{"formula": "Fr3FeF6", "sg": "Fm-3m", "xc": "OFR2", "largest spin moment on one atom [μB]": 4.150}